First-principles data

[r2SCAN] PbBi5 [P-62m], at 6 GPa: atomic volume = 28 Å3/atom
[PBE+U] Li₄FeNi₃O₈ [R-3m, #166]: atomic volume = 9 Å3/atom
[PET-MAD-S 1.6 (machine-learned potential)] alpha-Ge₃N₄, biaxially strained by +4.5% in the (0001) plane: atomic volume = 13 Å3/atom
[rev-vdW-DF2] PbZnSSe [P3m1], -1.5% uniaxial strain along [0001]: atomic volume = 24 Å3/atom